Computed values

AlCu₄Pt₃ (R3m) | r²SCAN | cell parameter a 2.722 Å | c 50.54 Å | crystallographic density Dx 13.31 g/cc | avg. NN distance rNN 2.559 Å | min. internuclear distance 2.494 Å
hexagonal magnesium boronitride, Mg-site Cr (CrMg) (4-fold site), sublattice concentration 1/18 | r²SCAN | cell parameter a 3.529 Å | c 15.98 Å | mean distance between the dopant and its 4 nearest neighbours 2.129 Å | atomic volume change ΔΩ/Ω0 -0.070 %
TaSc₂LiO₆ (R3) | HSE06 | cell parameter a 5.276 Å | c 14.41 Å
Ni₃Pt₄CoSi₈ (Pm) | r²SCAN | cell parameter a 5.349 Å | lattice constant b 3.449 Å | c 11.64 Å
ordered GeSb₂Se₁.₅Te₂.₅ (Cm), Te-site Bi (BiTe) (site 5 of 5), sublattice concentration 1/15 | r²SCAN+rVV10 | cell parameter a 7.181 Å | lattice constant b 4.162 Å | c 27.29 Å | mean distance between the dopant and its 6 nearest neighbours 3.111 Å | atomic volume change ΔΩ/Ω0 -0.424 %
Rb₂GeAs₂ (Ibam), As-site Sb (SbAs), sublattice concentration 1/12 | HSE06 | cell parameter a 7.398 Å | lattice constant b 14.03 Å | c 6.671 Å | mean distance between the dopant and its 2 nearest neighbours 2.656 Å | atomic volume change ΔΩ/Ω0 1.679 %
Ga₂SSeTe (Cc), Se-site Br (BrSe), sublattice concentration 1/6 | r²SCAN | cell parameter a 12.06 Å | lattice constant b 6.910 Å | c 7.774 Å | mean distance between the dopant and its 3 nearest neighbours 2.660 Å | atomic volume change ΔΩ/Ω0 1.639 %
ZnMoO4 (P2/c), Sb substituting for Mo, 1 in 4 | r²SCAN | cell parameter a 4.666 Å | lattice constant b 5.711 Å | c 4.929 Å | mean distance between the dopant and its 4 nearest neighbours 1.956 Å | atomic volume change ΔΩ/Ω0 0.444 %
MoW₂NbS₈ (P1), W-site Ta (TaW) (site 1 of 2), sublattice concentration 1/6 | r²SCAN+D3(BJ) | cell parameter a 3.229 Å | lattice constant b 7.108 Å | c 9.613 Å | mean distance between the dopant and its 6 nearest neighbours 2.447 Å | atomic volume change ΔΩ/Ω0 0.698 %
Ga₅InSb₆ (P2), Ga-site Sn (SnGa) (site 2 of 3), sublattice concentration 1/10 | r²SCAN | cell parameter a 6.277 Å | lattice constant b 6.287 Å | c 9.851 Å | mean distance between the dopant and its 4 nearest neighbours 2.847 Å | atomic volume change ΔΩ/Ω0 3.222 %
AgKF₆ (R-3m), Ag-site Cd (CdAg), sublattice concentration 1/4 | r²SCAN | cell parameter a 7.538 Å | c 7.229 Å | mean distance between the dopant and its 6 nearest neighbours 2.065 Å
Ga₅Cu₆Hf₃ (C2/m) | r²SCAN | cell parameter a 12.34 Å | lattice constant b 8.756 Å | c 4.044 Å
CuAgCo₆ (C2/m), Co-site Fe (FeCo) (next to 2 Ag, 8 Co and 2 Cu), sublattice concentration 1/24 | PBEsol | cell parameter a 7.975 Å | lattice constant b 3.556 Å | c 7.159 Å | mean distance between the dopant and its 12 nearest neighbours 2.531 Å | atomic volume change ΔΩ/Ω0 0.204 %
CdAg₂SiS₂Se₂ (P1) | HSE06 | cell parameter a 5.691 Å | lattice constant b 5.694 Å | c 7.147 Å | crystallographic density Dx 4.987 g/cc | avg. NN distance rNN 2.334 Å | average distance from Cd to its 4 nearest neighbors 2.633 Å
ordered Cd₀.₂₅Hg₀.₂₅Zn₀.₅Se (Pm) | r²SCAN | cell parameter a 6.908 Å | lattice constant b 4.159 Å | c 7.193 Å
Bi₂NiF₈, isolated sheet | r²SCAN | cell parameter a 3.492 Å | lattice constant b 19.30 Å | thickness t measured between outermost atomic centres 2.823 Å
ordered Hf₀.₇₅Ti₀.₂₅C (C2/m), Ti-site Ta (TaTi), sublattice concentration 1/6 | r²SCAN | cell parameter a 5.605 Å | lattice constant b 3.237 Å | c 21.17 Å | mean distance between the dopant and its 6 nearest neighbours 2.238 Å | atomic volume change ΔΩ/Ω0 0.262 %
CuPt₆Fe (Fm-3m) | r²SCAN (remark: not the ground state) | cell parameter a 7.749 Å
NiPtFe₄ (Pmmm) | PBEsol | cell parameter a 2.621 Å | lattice constant b 3.407 Å | c 8.042 Å | crystallographic density Dx 11.04 g/cc | avg. NN distance rNN 2.517 Å | min. internuclear distance 2.496 Å
CdHg3Te4 (Pmn21), Sb substituting for Hg (site 2 of 2), 1 in 12 | r²SCAN | cell parameter a 9.329 Å | lattice constant b 8.120 Å | c 7.563 Å | mean distance between the dopant and its 4 nearest neighbours 3.047 Å | atomic volume change ΔΩ/Ω0 0.899 %
Ga₆Ti₁₀N (P-31m), Ga-site Al (AlGa), dopant: Al, 8.33% | r²SCAN | cell parameter a 7.573 Å | c 5.258 Å | mean distance between the dopant and its 12 nearest neighbours 2.837 Å | atomic volume change ΔΩ/Ω0 0.254 %
InMgCa (P31m) | r²SCAN | cell parameter a 8.041 Å | c 4.407 Å
trirutile Bi₂MgO₆, O-site Cl (ClO) (site 2 of 2), sublattice concentration 1/24 | r²SCAN | cell parameter a 4.913 Å | c 9.900 Å | mean distance between the dopant and its 3 nearest neighbours 2.481 Å | atomic volume change ΔΩ/Ω0 4.320 %
Pb₂YSbO₆ (C2/m), Y-site Sc (ScY), sublattice concentration 1/4 | r²SCAN | cell parameter a 10.01 Å | lattice constant b 5.829 Å | c 5.905 Å | mean distance between the dopant and its 6 nearest neighbours 2.140 Å | atomic volume change ΔΩ/Ω0 -1.727 %
Ga2Al5P7 (R3m), Si substituting for P (site 5 of 7), 1 in 21 | r²SCAN | cell parameter a 3.872 Å | c 66.67 Å | mean distance between the dopant and its 4 nearest neighbours 2.426 Å | atomic volume change ΔΩ/Ω0 0.654 %
Al₂Pt₃Mg₃ (P6₃/mcm), Al-site Cd (CdAl), sublattice concentration 1/8 | r²SCAN | cell parameter a 7.647 Å | c 5.282 Å | mean distance between the dopant and its 8 nearest neighbours 2.779 Å | atomic volume change ΔΩ/Ω0 1.648 %
InPd₄Y₂Ge₃ (C222), Y-site La (LaY), sublattice concentration 1/6 | r²SCAN | cell parameter a 5.867 Å | lattice constant b 5.922 Å | c 11.01 Å | mean distance between the dopant and its 16 nearest neighbours 3.342 Å | atomic volume change ΔΩ/Ω0 1.138 %
SnLa₂SrO₆ (R3), La-site Ce (CeLa) (site 2 of 2), sublattice concentration 1/8 | PBEsol | cell parameter a 5.980 Å | c 15.04 Å | mean distance between the dopant and its 6 nearest neighbours 2.406 Å | atomic volume change ΔΩ/Ω0 -0.116 %
AlRh₅ (Cmmm), Al-site Pb (PbAl), sublattice concentration 1/6 | r²SCAN | cell parameter a 3.812 Å | lattice constant b 11.50 Å | c 3.815 Å | mean distance between the dopant and its 12 nearest neighbours 2.773 Å | atomic volume change ΔΩ/Ω0 1.745 %
Y3Zr2N4 (P-3m1) | r²SCAN | cell parameter a 3.358 Å | c 14.04 Å
beta-WB (Cmcm), Ti substituting for W, 1 in 14 | r²SCAN | cell parameter a 3.168 Å | lattice constant b 8.440 Å | c 3.088 Å | mean distance between the dopant and its 7 nearest neighbours 2.344 Å | atomic volume change ΔΩ/Ω0 -0.226 %
BiRu₃Ti₂Sb (Cm) | HSE06 | cell parameter a 7.637 Å | lattice constant b 4.407 Å | c 7.504 Å | crystallographic density Dx 10.20 g/cc | avg. NN distance rNN 2.618 Å | average distance from Sb to its 11 nearest neighbors 2.885 Å